First-principles data

compound, symmetry, functional, result
Y3BiS2, "P-3m1, #164", r²SCAN, free-carrier plasma energy without interband screening 3.12 eV; minimum Drude plasma frequency over polarization directions 2.17 eV; lowest plasmon energy ħω_pl 16.40 eV; −Re(ε)/Im(ε) at a wavelength of 633 nm 0.71; solar absorptivity of the opaque material 48 %; light transmittance τv of a 10 nm layer 58 %
CuMnSbS4, "Imma, #74", r²SCAN, modulus of the Mn atomic spin moment with SO coupling 3.95 Bohr magnetons; total ms (with SOC) 3.88 μB per formula unit
C6H7O2P, Pna21, r2SCAN+rVV10, NN H–O separation 1.03 Å; NN C–H separation 1.08 Å; C–C nearest-neighbor distance 1.39 Å; NN H–P separation 1.40 Å
LiCdScF6, P-31c, r²SCAN, density of states effective mass for electrons 0.72 mₑ; effective density of states for electrons at T = 300 K 1.5e+19 cm⁻³; energy separation between the two lowest conduction bands 1.01 eV; hole eff. mass 3.3 mₑ; hole density-of-states effective mass 9.9 mₑ; effective valence band density of states (300 K) 7.8e+20 cm⁻³